Computed values

Formula, Space group, System, Functional, Remark, Result
L12 Pt3Co, -, "substitutional Cr on the Co site (Cr_Co), site fraction 1/8", LDA, -, electronic density of states near the Fermi level (within about 0.4 eV) 1.424 states/eV per atom; spin polarisation in the vicinity of the Fermi level -33.35 %; largest on-site spin moment 1.991 μ_B
CuAu2(010), Pnma, 4.0 Å slab, PBEsol, doubtful, electronic density of states near the Fermi level (within about 0.2 eV) 0.310 states/eV per atom
Ti7AgZn6O21, R3, pair in the far arrangement, r²SCAN, -, calculated largest gap near EF 2.085 eV; calculated HOMO-LUMO gap 0.387 eV
In2CuCo, P6/mmm, "substitutional Pb on the In site (Pb_In) (next to 6 Cu), site fraction 1/18", r²SCAN, -, cell parameter a 5.262 Å; length of lattice vector c 9.048 Å; mean distance between the dopant and its 6 nearest neighbours 2.674 Å; relative change in mean atomic volume 0.782 %
CrKS2, P-3m1, -, HSE06+SOC, -, calculated band gap 2.35 eV
CaB2N3H13, P21/c, "substitutional C on the N site (C_N) (site 3 of 3), site fraction 1/12", LDA, doubtful, calculated largest gap near EF 3.128 eV
Mn5Ge(100), Cmmm, 5.6 Å slab, PBEsol, doubtful, electronic density of states near the Fermi level (within about 0.2 eV) 1.043 states/eV per atom; spin polarisation in the vicinity of the Fermi level -13.08 %; largest on-site spin moment 3.064 μ_B
Sn2Zn2Ca(100), I4/mmm, 4.5 Å slab, WC, -, electronic density of states near the Fermi level (within about 0.2 eV) 0.335 states/eV per atom